formula & symmetry & system & theory & result \\
\hline
orthorhombic K$_3$Ni$_2$O$_4$ & Cmcm & - & r2SCAN & largest local spin magnetic moment μ$_{spin}$ 0.520 Bohr magnetons \\
rhombohedral In$_2$Ga$_3$PSb$_4$ & R3m & -2% isotropic strain within the (10$\bar{1}$0) plane & PBE & total energy per atom referenced to zero strain 6.995 meV atom⁻¹; average in-plane stress (tensile positive) -1.820 GPa \\